Computed values

At the PBEsol level, EuZnAlP$_{2}$ [P2/m, #10] shows a net magnetic moment μ of 1.4 μB per atom.
At the r2SCAN level, GeSi$_{5}$ [P3m1, #156] shows a mass density of 2.877 g/cm^3, a mean nearest-neighbor separation of 2.360 Å, a unit-cell edge length a of 3.871 Å, a cell length c of 9.479 Å and a mean bond length between the Ge site and its 4 nearest neighbours of 2.387 Å.
According to PBE, HfTiO$_{4}$ [P2/c, #13] (+1% uniaxial strain parallel to [001]) has an energy relative to the unstrained structure of 0.834 meV per atom and an applied uniaxial stress (σ > 0 for tension) of 2.419 GPa.
At the revPBE+D3(BJ) level, RbBr [P6$_{3}$/mmc, #194] shows a formation energy of -1.9 eV/atom. In experiments on RbBr (B1, Fm-3m), the formation enthalpy is -389.1 kJ/mol (298 K).